Crystal & System & Functional & Remark & Result & observed \\
\hline
Zn/Zr co-substituted wurtzite AlN with cation-site fractions of 8.33% Zn and 8.33% Zr & (0001) layer biaxially strained by -3%, one Al$_{40}$Zn$_{4}$Zr$_{4}$N$_{48}$ quasirandom cell, no configurational averaging & HSE06 on r2SCAN+rVV10 geometries & this method missed its lab check & calculated band gap (counting any defect levels) 3.50 eV & - \\
P21/c monoclinic phase of Hf$_{0.5}$Zr$_{0.5}$O$_{2}$ with Ca dopants at 9.38% of cation sites and charge-neutralizing O vacancies at 4.69% of sites & fully relaxed Zr$_{15}$Hf$_{14}$Ca$_{3}$O$_{61}$ supercell, one special quasi-random structure & HSE06 on r2SCAN+rVV10 geometries & not checked against measurements & calculated band gap (counting any defect levels) 5.22 eV & - \\
tetragonal (P42/nmc) ZrO2 with Ba on 3.12% of the cation sites and Nb on 6.25% of the cation sites & stress-free, one quasi-random Zr29Nb2BaO64 cell & DFT (LDA) & not checked against measurements & calculated band gap (counting any defect levels) 3.32 eV & - \\
tetragonal ZrO$_{2}$:Ce (P42/nmc, Ce at 25% of cations) & fully relaxed Zr$_{24}$Ce$_{8}$O$_{64}$ supercell, one special quasi-random structure & hybrid DFT (HSE06) & not checked against measurements & calculated band gap (counting any defect levels) 4.04 eV & - \\
CoSb2-type rhodium diphosphide & - & RPBE//rev-vdW-DF2 & on a k-mesh that can miss the band edges & calculated band gap 0.47 eV & optical gap = 1.0 eV (powder, 298 K, approximate, diffuse reflectance) \\
180° domain wall on (010) in polar orthorhombic (Pca21) HfO$_{2}$ & with the tetragonal pattern reversed and the polar layers shifted by half a cell, strained across the polar axis by 0% along a and +3% along b & r2SCAN+rVV10 & not checked against measurements & calculated band gap (of a single domain, on the supercell's k-mesh) 4.90 eV; calculated band gap (with the walls, on the supercell's k-mesh) 4.30 eV; valence band maximum relative to that of a single domain 0.42 eV; conduction band offset relative to a single domain -0.18 eV & - \\
monoclinic (P21/c) ZrO2 with B on 12.5% of the cation sites and compensating vacancies on 3.12% of the O sites & stress-free, one quasi-random Zr28B4O62 cell & hybrid DFT (HSE06) & not checked against measurements & calculated band gap (counting any defect levels) 5.38 eV & - \\
zinc-blende-type AlN alloyed with Yb at a cation fraction of 8.33% & fully relaxed Al$_{44}$Yb$_{4}$N$_{48}$ supercell, one special quasi-random structure & HSE06 on r2SCAN+rVV10 geometries & this method missed its lab check; 4f levels left out & calculated band gap (counting any defect levels) 4.31 eV & - \\
perovskite cell of 4 SrTiO$_{3}$ units with 1 of its titanium atoms replaced by zirconium & (111) film coherently strained to SrRuO$_{3}$, space group P1 & HSE06 on r2SCAN+rVV10 geometries & not checked against measurements; for one orientation of the dopants & calculated band gap 3.66 eV & - \\
Al-doped t-Hf$_{0.5}$Zr$_{0.5}$O$_{2}$ (P42/nmc) with 6.25% cation substitution, 1.56% charge-compensating and 3.12% uncompensated O vacancies per O site & fully relaxed Hf$_{15}$Zr$_{15}$Al$_{2}$O$_{61}$ supercell, one special quasi-random structure & DFT (r2SCAN) & not checked against measurements & calculated band gap (counting any defect levels) 1.40 eV & - \\
yttrium-doped wurtzite Al$_{0.75}$Sc$_{0.25}$N (2.08% of cation sites) & fully relaxed Al$_{35}$Sc$_{12}$YN$_{48}$ supercell, one special quasi-random structure & DFT (r2SCAN) & the same calculation in HSE06 missed its lab check & calculated band gap (counting any defect levels) 3.94 eV & - \\
t-phase ZrO$_{2}$ (P42/nmc) with 3.12% Mg (cation-site basis) and 1.56% compensating O vacancies (O-site basis) & fully relaxed Zr$_{31}$MgO$_{63}$ supercell, one special quasi-random structure & hybrid DFT (HSE06) & not checked against measurements & calculated band gap (counting any defect levels) 5.67 eV & - \\